With DFT-PBEsol, we obtain for the orthorhombic PtRhW(100) surface (space group Imm2, no. 44) (6.8 Å film) a WF of 4.7 eV.
Calculations on VRh4Pt4 (space group I4/mmm) with DFT-PBEsol yield a mean density of states in a window of roughly ±0.2 eV centred on EF of 0.862 states/eV per atom, a Hill-averaged shear modulus GH of 145.8 GPa, a polycrystalline Young's modulus (Hill) of 374.2 GPa, a second-order elastic constant C11 of 481.5 GPa, a second-order elastic constant C12 of 156.5 GPa and a second-order elastic constant C13 of 220.5 GPa.
Calculations on Rb2InBiBr6 (space group R3) with DFT (LDA) yield a theoretical widest gap in the density of states around EF of 1.391 eV and a theoretical energy gap between occupied and unoccupied states of 1.391 eV.
Calculations on the rhombohedral AlZn2Pt4La(10-10) surface (space group R-3m, no. 166) (4.9 Å film) with DFT-r2SCAN (remark: doubtful) yield a mean density of states in a window of roughly ±0.2 eV centred on EF of 0.492 states/eV per atom.